Q: What does r2SCAN with HSE06 band edges give for Cr on Mg's site in MgZn7Se8 (space group F-43m)?
A: The transition level ε(2+/+) measured from the VBM is 0.17 eV, the transition level ε(2+/+) measured down from the CBM is 2.32 eV, the transition level ε(+/0) measured from the VBM is 0.94 eV, the transition level ε(+/0) measured down from the CBM is 1.55 eV, the transition level ε(0/−) measured from the VBM is 2.18 eV and the transition level ε(0/−) measured down from the CBM is 0.31 eV.

Task: estimate the DFT (r2SCAN) result for the (10-10) face of Ga4 La1 Sr1 (space group P6/mmm) (SrLa-terminated, with 2 Ga beneath).
Answer: work function Φ 2.38 eV

Task: estimate the r2SCAN with HSE06 band edges result for an oxygen vacancy (V<sub>O</sub>) in Sr<sub>2</sub>B<sub>5</sub>O<sub>9</sub>(OH)·H<sub>2</sub>O (space group P1) (Wyckoff site 1a, x = 0.44, y = 0.85, z = 0.92) (remark: further charges may be stable).
Answer: transition level ε(2+/0) measured from the VBM 3.84 eV and transition level ε(2+/0) measured down from the CBM 3.11 eV

Q: What does DD-RSH-CAM give for interstitial hafnium (Hf<sub>i</sub>) in Hf3 O8 Zr1 (space group I-42m) (remark: further charges may be stable)?
A: The transition level ε(4+/2+) measured from the VBM is 4.73 eV, the transition level ε(4+/2+) measured down from the CBM is 2.49 eV, the transition level ε(2+/+) measured from the VBM is 5.37 eV, the transition level ε(2+/+) measured down from the CBM is 1.84 eV, the transition level ε(+/0) measured from the VBM is 5.42 eV and the transition level ε(+/0) measured down from the CBM is 1.80 eV.

Task: estimate the r2SCAN+U result for the (110) surface of CaMoSiO5 (space group C2/c) (ending in O over CaSiO, from the bulk band edges).
Answer: valence band maximum below the vacuum level 6.24 eV

Q: What does r2SCAN with HSE06 band edges give for nitrogen at the oxygen position (N<sub>O</sub>) in Li2 O7 W2 (space group P-1) (Wyckoff position 2i (0.05, 0.11, 0.63), at the chemical potential limit that most favours the defect)?
A: The charge-state +3 formation energy (E<sub>F</sub> at the VB maximum) is -0.17 eV, the charge-state +2 formation energy (E<sub>F</sub> at the VB maximum) is 0.40 eV, the charge-state +1 formation energy (E<sub>F</sub> at the VB maximum) is 1.73 eV, the charge-state 0 formation energy (E<sub>F</sub> at the VB maximum) is 3.29 eV and the charge-state -1 formation energy (E<sub>F</sub> at the VB maximum) is 5.63 eV.

Task: estimate the r2SCAN+rVV10 result for a neutral indium vacancy (V<sub>In</sub>) in gamma-InSe (space group R3m) (under In-rich growth conditions, 3a site at x = 0, y = 0, z = 0.11).
Answer: formation energy 2.47 eV

Task: estimate the r2SCAN+rVV10 result for the (010) face of Si2 Te1 (space group Cmcm) (Te-terminated, with Si beneath).
Answer: surface energy γ 0.17 J m⁻²

Q: What does r2SCAN+rVV10 with HSE06 band edges give for a germanium vacancy (V<sub>Ge</sub>) in Ge1 Se4 Sr2 (space group Ama2)?
A: The transition level ε(2+/+) measured from the VBM is 1.02 eV, the transition level ε(2+/+) measured down from the CBM is 1.68 eV, the transition level ε(+/0) measured from the VBM is 1.23 eV, the transition level ε(+/0) measured down from the CBM is 1.47 eV, the transition level ε(3−/4−) measured from the VBM is 2.41 eV and the transition level ε(3−/4−) measured down from the CBM is 0.29 eV.

Q: What does RPA+ on r2SCAN's orbitals give for Si migration by the interstitial mechanism in BAs (zinc-blende, charge 0) (remark: this method missed its lab check)?
A: The migration energy E<sub>m</sub> for 3D transport is 1.94 eV.

Task: estimate the DFT (r2SCAN) result for a self-trapped electron in Ba2Mg3F10 (space group C2/m).
Answer: self-trapping energy 0.83 eV, level depth from the CBM (E<sub>CBM</sub> − E) 2.98 eV and strain energy of the distorted lattice 2.15 eV

Q: What does DFT (r2SCAN) give for a configurationally random alloy of Ni<sub>3</sub>Si<sub>0.75</sub>Ge<sub>0.25</sub> (space group Pm-3m)?
A: The average Ni–Si bond length is 2.45 angstrom and the average Ni–Ge bond length is 2.48 angstrom.

Task: estimate the hybrid DFT (HSE06) result for a nitrogen vacancy (V<sub>N</sub>) in Ba2 C6 Ca1 N6 O6 (space group R-3) (remark: further charges may be stable).
Answer: transition level ε(+/0) measured from the VBM 3.23 eV, transition level ε(+/0) measured down from the CBM 2.80 eV, transition level ε(0/−) measured from the VBM 4.33 eV and transition level ε(0/−) measured down from the CBM 1.70 eV

Task: estimate the DFT (r2SCAN) result for the (0001) face of Al1 Pd1 Ti1 (space group P6<sub>3</sub>/mmc) (terminated by half a layer of Ti, with PdAl beneath).
Answer: surface energy γ̄ (mean of top and bottom surfaces) 1.58 J m⁻² and mean direction-averaged surface stress (tensile positive) 1.0 N/m

Task: estimate the hybrid DFT (HSE06) result for the (101) face of Ag2 Ga1 Sc1 Se4 (space group I-4) (Ag-terminated, with Se beneath, from the bulk band edges).
Answer: CBM depth below vacuum 4.08 eV

Q: What does r2SCAN+U give for the (01-15) face of Ba1 Co2 O8 P2 (space group R-3) (O-terminated, with O beneath, from the bulk band edges)?
A: The CBM depth below vacuum is 4.07 eV.

Q: What does r2SCAN+rVV10 with HSE06 band edges give for S vacancy in orthorhombic GeS2 (space group Fdd2) (site 16b at 0.06 0.37 0.82)?
A: The zero-phonon line energy E<sub>ZPL</sub> for capture of a hole by the defect with charge -1 is 2.43 eV, the relaxation energy for hole capture in charge state -1 is 0.61 eV, the average vibrational quantum for hole capture by a center of charge -1 is 29 meV, the ΔE<sub>b</sub> (classical, nonradiative hole capture, q = -1) is 1.36 eV, the emission peak energy for radiative hole capture in charge state -1 is 1.82 eV and the free-to-bound emission linewidth at room temperature (hole capture in charge state -1) is 0.44 eV.

Task: estimate the hybrid DFT (HSE06) result for the (001) face of C<sub>2</sub>H<sub>20</sub>CuLi<sub>2</sub>N<sub>6</sub>O<sub>22</sub>P<sub>6</sub> (space group P-1) (terminated by H (out of LiH), with HN (out of HNO), H (out of CH), N, C (out of CH), O (out of HNO), H, Li (out of LiH) and HN beneath, from the bulk band edges).
Answer: valence band maximum below the vacuum level 7.51 eV

Task: estimate the DFT (r2SCAN) result for the (10-10) surface of BaSrGa2Si2 (space group P-3m1) (ending in Ga (out of GaSi) over Si (out of GaSi) and BaSr).
Answer: mean tensile surface stress (τ<sub>11</sub> + τ<sub>22</sub>)/2 1.1 N/m

Q: What does r2SCAN+rVV10 with HSE06 band edges give for F on S's site in Mo2Se3S (space group P3m1)?
A: The spectral width of the emission at room temperature (e⁻ capture, initial q = +1) is 0.27 eV.

Q: What does hybrid DFT (HSE06) give for the (01-12) face of Al1 Cr3 Mn2 Se8 (space group R-3m) (terminated by half a layer of Mn, with 2 Se and 2 Cr beneath, from the bulk band edges)?
A: The valence band maximum below the vacuum level is 6.04 eV.

Q: What does DFT (r2SCAN) give for the (10-10) face of Al1 Mn1 Pt1 (space group P6<sub>3</sub>/mmc) (PtAl-terminated, with PtAl beneath)?
A: The work function Φ is 4.39 eV.

Q: What does r2SCAN+rVV10 give for the (110) surface of Cd8Te7Se (space group F-43m) (ending in half a plane of Cd4Te4 over Cd4Te3Se, from the bulk band edges)?
A: The CBM depth below vacuum is 4.69 eV.

Q: What does r2SCAN with HSE06 band edges give for aluminum at the boron position (Al<sub>B</sub>) in B4 Mg1 (space group Pnma) (Wyckoff position 4c at (0.05, 0.25, 0.65), growth conditions giving the defect its lowest formation energy)?
A: The E<sub>form</sub> (E<sub>F</sub> at midgap) is 2.76 eV.

Q: What does r2SCAN with HSE06 band edges give for O on P's site in CdSiAsP (space group Cc)?
A: The zero-phonon line energy E<sub>ZPL</sub> for capture of a hole by the defect with charge -1 is 0.97 eV, the relaxation energy for hole capture in charge state -1 is 0.57 eV, the average vibrational quantum for hole capture by a center of charge -1 is 18 meV and the ΔE<sub>b</sub> (classical, nonradiative hole capture, q = -1) is 0.07 eV.

Task: estimate the DFT (r2SCAN) result for the (110) face of Al2 O1 Si1 (space group I-42d) (Al-terminated, with SiO beneath).
Answer: mean tensile surface stress (τ<sub>11</sub> + τ<sub>22</sub>)/2 0.0 N/m

Q: What does hybrid DFT (HSE06) give for chlorine at the oxygen position (Cl<sub>O</sub>) in α-NdB<sub>3</sub>O<sub>6</sub> (Wyckoff position 8f (0.2, 0.41, 0.5)) (remark: 4f levels left out)?
A: The transition level ε(+/−) measured from the VBM is 4.92 eV and the transition level ε(+/−) measured down from the CBM is 2.47 eV.

Task: estimate the r2SCAN+U result for the (110) face of double perovskite Sr<sub>2</sub>NiTeO<sub>6</sub> (space group C2/m) (terminated by half a layer of Ni, with O beneath).
Answer: offset of occupied surface levels above the VB edge 0.15 eV, energy of the lowest unoccupied surface state below the CBM 0.19 eV and mean tensile surface stress (τ<sub>11</sub> + τ<sub>22</sub>)/2 -0.8 N/m

Q: What does r2SCAN with HSE06 band edges give for Si on Ga's site in SrGaTaO5 (space group C2/c) (in the growth that favours it most) (remark: further charges may be stable)?
A: The charge-state +1 formation energy (E<sub>F</sub> at the VB maximum) is -3.40 eV and the charge-state 0 formation energy (E<sub>F</sub> at the VB maximum) is 1.38 eV.

Task: estimate the DD-RSH-CAM result for antisite sulfur on the cadmium sublattice (S<sub>Cd</sub>) in Cd4 S1 Se3 (space group Pmn2<sub>1</sub>) (Wyckoff site 2a, x = 0, y = 0.83, z = 0.48) (remark: further charges may be stable).
Answer: transition level ε(2+/+) measured from the VBM 0.33 eV, transition level ε(2+/+) measured down from the CBM 1.92 eV, transition level ε(+/0) measured from the VBM 0.77 eV, transition level ε(+/0) measured down from the CBM 1.48 eV, transition level ε(0/2−) measured from the VBM 1.87 eV and transition level ε(0/2−) measured down from the CBM 0.38 eV

Task: estimate the r2SCAN+rVV10 result for O1 Sb1 Se1 (space group C2).
Answer: electron affinity of an isolated layer 3.47 eV, monolayer thickness between outermost atomic centers 1.86 angstrom, basal spacing of the crystal 4.27 angstrom and d<sub>min</sub> (interlayer, atom to atom) 3.13 angstrom

Task: estimate the r2SCAN+rVV10 result for the (100) face of Bi4 La3 Pt3 (space group I-43d) (terminated by 2 Bi, with La<sub>2</sub>Pt<sub>2</sub> beneath).
Answer: work function Φ 3.99 eV